Calculations on BaSrCa4P2Bi2 (P4mm) (P4mm order with 0% unlike pairs) with PBEsol yield a ΔE vs. I4mm order of -3.236 meV per atom. With LDA, we obtain for Al2CrMo3C2 (P3m1, #156) ([1-100], [11-20] shear strain component = +6.75%) an average DOS within approximately ±0.2 eV of the Fermi level of 0.709 states/eV per atom. With rSCAN, we obtain for LiICl2 (P63/mmc) (at 0.5 GPa) a calculated band gap of 0.90 eV. With AM05, we obtain for HgAgPS4 (I-4, #82) a ΔH_f of -0.18 eV atom⁻¹. Calculations on InYCl6 (C2, #5) with vdW-DF-cx yield a cell volume per atom of 28.1 A^3/atom. With PBEsol, we obtain for Ge2Sn7C (Imm2) an average DOS within approximately ±0.2 eV of the Fermi level of 0.283 states/eV per atom. Calculations on Ag2GeS3 (Cmc21, #36) (under biaxial strain of +0.8% in the (100) plane) with r2SCAN yield a reciprocal of the direction-averaged inverse hole effective mass of 1.070 m_0, a strain energy per atom of 0.598 meV per atom and a mean in-plane stress σ_∥ (positive = tensile) of 0.600 GPa. Calculations on Ca2Y4Au4ZnAgIn6 (Imm2) with HSE06 yield a ΔH_f of -0.71 eV atom⁻¹. With PET-OMat-S (machine-learned potential), we obtain for Ag2BaSbSi (I4mm, #107) a cell volume per atom of 24.9 A^3/atom. With MACE-MPA-0 (machine-learned potential), we obtain for Hg3MnSe4 (P-43m, #215) a compression modulus of 41 GPa. With MACE-MPA-0 (machine-learned potential), we obtain for Nb6PbO16 (Amm2, #38) a lowest q = 0 optical phonon frequency ν_opt (minus sign if imaginary) of -243.7 cm⁻¹. With MS-B86bl, we obtain for GaInAg2Pt4 (P4/mmm, #123) (under biaxial strain of +2% in the (001) plane, other dimensions fixed) a calculated band gap of 0.00 eV. With HSE06, we obtain for L12 AgCu3 (Pm-3m) a calculated band gap of 0.00 eV. Calculations on Ti5WRu4 (P4/mmm) with PBEsol yield a ΔH_f of -0.60 eV atom⁻¹. Calculations on InSc2O (R-3m, #166) with MACE-MPA-0 (machine-learned potential) yield a polycrystalline shear modulus in the Voigt-Reuss-Hill approximation of 51.53 GPa, an E_VRH of 131.7 GPa, a stiffness matrix element C11 of 182.3 GPa, a stiffness matrix element C12 of 74.05 GPa, a stiffness matrix element C13 of 57.31 GPa and a stiffness matrix element C33 of 154.6 GPa. Calculations on Cr2Y2C3 (C2/m, #12) with r2SCAN yield a lattice parameter a of 10.38 Å, a cell length b of 3.378 Å, a cell parameter along the c axis of 5.547 Å, a density ρ of 5.634 g/cc, an avg. NN distance r_NN of 2.071 Å and a ∠(a, c) of the conventional cell of 105.6 deg. Calculations on Mn3Se4 (P63/m, #176) (collinear AFM, moments changing sign from one (0001) plane to the next) with MS0 (remark: doubtful: it includes the strain energy of another functional's geometry) yield a total energy relative to the ferromagnetically initialized calculation of -26.05 meV per Mn atom. With r2SCAN, we obtain for NbHfPb2O6 (P4/mmm, #123) (P4/mmm-type order, 67% pairs of dissimilar atoms) a cell volume per atom of 13.8 A^3/atom. With PBEsol, we obtain for SrScS2 (R-3m) a compression modulus of 78 GPa. Calculations on Ga4B3As7 (R3m, #160) (under biaxial strain of -1% in the (0001) plane) with GW (G0W0@r2SCAN) yield a calculated band gap of 1.00 eV. With LDA, we obtain for CuAuSrGe2 (I-4m2, #119) an average DOS within approximately ±0.2 eV of the Fermi level of 0.313 states/eV per atom. With PBEsol, we obtain for Pt14VNb (Imm2, #44) a total magnetic moment per atom of 0.03 Bohr magnetons per atom. Calculations on Ba2ScVO6 (Fm-3m) with r2SCAN yield a max. atomic spin moment m_s of 0.000 Bohr magnetons. With PBEsol, we obtain for FeCo5Ga4 (P4/mmm) (-0.8% biaxial strain in the (100) plane) an average DOS within approximately ±0.2 eV of the Fermi level of 0.560 states/eV per atom, a spin polarization P close to the Fermi level of 13.13 %, a max. atomic spin moment m_s of 2.770 Bohr magnetons, a strain energy per atom of 1.032 meV per atom and a mean in-plane stress σ_∥ (positive = tensile) of -1.426 GPa.